Formula  System  Method  Spin population summed over all B atoms [electrons]  Spin population summed over all N atoms [electrons]
c-boron nitride  boron-on-nitrogen antisite, spin-1/2 defect with charge -1 in a roughly C_3v configuration  HSE06  0.79  0.21